Computed values

Compound & Space group & Method & Remark & Result \\
\hline
monoclinic Nb2MoS5Se & Cm, No. 8 & rVV10 & without LO-TO splitting & highest-frequency Γ mode without LO–TO splitting 376 cm-1 \\
NbV5 & P-3m1 & DFT-PBEsol & - & atomic volume 14 Å3/atom \\
tetragonal La2Zr2O5Te2 & I4/mmm, No. 139 & DFT-r2SCAN & - & harmonic mean of the directional hole effective masses 0.523 m_e \\
KCd2InTe3Se & Cm & r2SCAN+D3(BJ)-ATM & - & conduction-band effective mass 0.14 m_e \\